{"compound": "Mo5W6Nb", "space_group": "Immm", "system": "(001) facet, 6.7 Å film", "method": "BEEF-vdW", "remark": "doubtful: it includes the strain energy of another functional's geometry", "surface energy [J/m²]": 3.29}
{"compound": "La2AsSe", "space_group": "Pmmn", "system": "neutral V_La center (next to 2 As and 4 Se), 32-atom cell, from the pure elements", "method": "LDA", "remark": "doubtful: it includes the strain energy of another functional's geometry", "formation energy [eV]": 3.55}
{"compound": "Cs2NaScH6", "space_group": "Fm-3m", "system": "(110) surface, 6.3 Å film", "method": "N12-SX", "computed smallest direct gap [eV]": 4.115}
{"compound": "Ge7C", "space_group": "Imm2", "system": "Mn_Ge center (site 5 of 7), 1 in 28", "method": "LDA+U", "remark": "doubtful: the moment doesn't fit the electron count, so bands are partly filled on this k-mesh", "net spin moment of the cell [μB]": 3.753, "largest spin moment on one atom [μB]": 3.977}
{"compound": "PdPtLa2AsP", "space_group": "Cm", "method": "r2SCAN", "density [g/cm³]": 8.687, "mean distance to the nearest neighbour [Å]": 2.687, "lattice constant a [Å]": 17.87, "lattice constant b [Å]": 4.309, "lattice constant c [Å]": 7.494, "β of the conventional cell [°]": 114.8}
{"compound": "Ti10PdPt", "space_group": "C2/m", "method": "rev-vdW-DF2", "remark": "doubtful: it includes the strain energy of another functional's geometry", "formation energy [eV per atom]": -0.28}
{"compound": "BiSb3P4S4", "space_group": "P1", "method": "rVV10", "hole mass (harmonic mean over directions) [m_e]": 0.361, "shear modulus (Hill average) [GPa]": 12.11, "Young's modulus (Hill average) [GPa]": 30.54, "highest zone-centre vibration of the computed cell [cm⁻¹]": 433.1, "energy of mixing from SbPS and BiPS in the P1 structure [meV/atom]": 2.368, "Poisson's ratio (Hill average)": 0.262}
{"compound": "ordered Hf0.5Zr0.25Ti0.25S2", "space_group": "P3m1", "system": "neutral V_S center (site 6 of 8), 36-atom cell", "method": "rVV10", "net spin moment of the cell [μB]": 1.93, "largest spin moment on one atom [μB]": 0.489}
{"compound": "Au2Ti", "space_group": "I4/mmm", "system": "Zn_Au center, 1 in 18", "method": "r2SCAN", "density of states within about 0.4 eV of the Fermi level [states/eV per atom]": 0.530, "spin polarisation near the Fermi level [%]": 45.81, "net spin moment of the cell [μB]": 5.445, "largest spin moment on one atom [μB]": 0.549}
{"compound": "AgRhF4", "space_group": "P21/c", "system": "neutral F interstitial, 24-atom cell, from the pure elements", "method": "r²SCAN+D3(BJ)-ATM", "formation energy [eV]": -0.17}
{"compound": "Ti2Rh3Cu", "system": "(10-10) film, about 7 Å thick ({211} on the underlying cubic axes), with Au for the outermost Cu", "method": "HSEsol", "work function [eV]": 4.32}
{"compound": "ordered LaAgSi0.5Sn0.5", "space_group": "P3m1", "system": "(11-20) facet, 4.6 Å film", "method": "PET-OMAD-S (machine-learned potential)", "surface energy [J/m²]": 0.97}